Calculated properties

We ran r²SCAN on Sr6Si2O [P21/c] and found that its formation enthalpy is -0.91 eV atom⁻¹.
We ran r2SCAN+rVV10 on La$_6$PdSb$_2$ [No. 189] and found that its formation enthalpy is -0.88 eV atom⁻¹.